Simulation summary

Crystal	Symmetry	Theory	Remark	net magnetization [μ_B/atom]
SmSiBO5	P31	r2SCAN meta-GGA	4f moments left out	0.00
rhombohedral perovskite lanthanum aluminium oxide	-	HSE06 hybrid DFT	-	0.00
CuPtTe3	R3m	GGA-PBE	-	0.00
Sc₂AuGeTe₅	P2/m, #10	r2SCAN+rVV10	-	0.00
InS	P4122	r2SCAN+rVV10	-	0.00
Be₃MoB₂	P6/mmm, #191	r2SCAN meta-GGA	-	0.00
Tl₂HgAu₄	R3̄m, #166	r2SCAN meta-GGA	-	0.00
NaC₂O₂	P2₁/c, #14	r2SCAN+rVV10	-	0.00
HfBr	R-3m	rev-vdW-DF2	-	0.00
AlBiTe	R3̄m, #166	r2SCAN+D4	-	0.00
VLi₂OF₅	Imm2, #44	r2SCAN+rVV10	-	0.00
chiolite Al₃Na₅F₁₄	-	r2SCAN meta-GGA	-	0.00
lithium niobate-type magnesium titanium trioxide	-	GGA-PBEsol	-	0.00
zirconium titanate	Pca2₁, #29	DFT-LDA	-	0.00
Mg₇H₁₂F₂	P2/m, #10	HSE06 hybrid DFT	-	0.00
aluminum orthoarsenate	Cmmm, #65	GGA-PBE	-	0.00
Bi4Te2S	R-3m	rev-vdW-DF2	-	0.00
BePtOs₂	P4mm, #99	r2SCAN meta-GGA	-	0.00
AlGaTeO₆	P4₂nm, #102	HSE06 hybrid DFT	-	0.00
In₄CdRb₂As	P4mm, #99	GGA-PBEsol	-	0.00
Cu3PoS3Cl	R3m	HSE06 hybrid DFT	-	0.00
Cs6PdAu4H18	P4/nmm	r2SCAN+rVV10	-	0.00
LiNaAs₂Se₄	Pc, #7	r2SCAN+rVV10	-	0.00
LiRbO	P2₁/m, #11	r2SCAN+rVV10	-	0.00